First-principles data

compound	space group	functional	calculated absorption threshold measured from the band-gap energy [eV]	optical absorption edge at 10 μm⁻¹ (direct transitions only) [eV]	α_dir(589 nm) [per μm]	ideal PCE at 0.5 μm absorber thickness (direct transitions only) [%]
Sc3GaS6	Cmc21, #36	r²SCAN shifted to the HSE06 gap	0.27	3.26	0.00	7.0
Sr2Pa(SH)S4	Cmc21, #36	r²SCAN shifted to the HSE06 gap	0.19	3.02	0.00	9.4
Cs2PaSeI5	I4mm, #107	r²SCAN+rVV10 shifted to the HSE06 gap	0.23	3.20	0.00	6.1
BaAg2SnTe3S	P1, #1	r²SCAN+rVV10 shifted to the HSE06 gap	0.71	2.01	12	17.7
SrZnSbBr	R-3m, #166	r²SCAN+rVV10 shifted to the HSE06 gap	0.79	2.52	5.1	11.6
CaCuScTe3	Pnma, #62	r²SCAN+rVV10 shifted to the HSE06 gap	0.43	2.20	5.2	20.7
platinum diselenide (PtSe2)	Pnma, #62	r²SCAN shifted to the HSE06 gap	0.57	0.99	47	4.2
Cs2(O2)Cl	C2/m, #12	r²SCAN+rVV10 shifted to the HSE06 gap	0.19	5.42	0.00	2.0